crystal & symmetry & case & theory & remark & result \\
\hline
TiMo4 & R-3m & (0001) surface, 9.1 Å film & r²SCAN & - & DOS near E$_{F}$ (about ±0.2 eV) 0.740 states/eV per atom \\
Ge$_{2}$SnTe$_{4}$ (110) surface & C2/m & 15.5 Å thin film & MS1 & - & DOS near E$_{F}$ (about ±0.2 eV) 0.316 states/eV per atom \\
TaZn$_{3}$ (0001) surface & P6$_{3}$/mmc & 20.0 Å thin film & LDA & doubtful & DOS near E$_{F}$ (about ±0.2 eV) 0.540 states/eV per atom \\
GdPt$_{2}$In (10$\bar{1}$0) surface & P6$_{3}$/mmc & 7.9 Å thin film & PBEsol+SOC & - & DOS near E$_{F}$ (about ±0.2 eV) 0.774 states/eV per atom; largest single-site spin moment (m$_{max}$) 6.760 μ_B; largest magnitude of the atomic orbital moment μ$_{L}$ 0.156 μ_B \\
In2Se & - & (001) film, about 9 Å thick, with Ag for the outermost In & GGA-PBEsol & - & DOS near E$_{F}$ (about ±0.2 eV) 0.478 states/eV per atom \\
C40 TiSi2 & P6222 & (0001) surface, 6.5 Å film & r²SCAN & - & DOS near E$_{F}$ (about ±0.2 eV) 0.740 states/eV per atom \\
Ru$_{2}$Si (001) surface & C2/m & 21.7 Å thin film & HSE & - & DOS near E$_{F}$ (about ±0.2 eV) 0.421 states/eV per atom \\
Y3Ru2Ni & P4/mmm & (110) surface, 9.5 Å film & MVS & - & DOS near E$_{F}$ (about ±0.2 eV) 0.820 states/eV per atom \\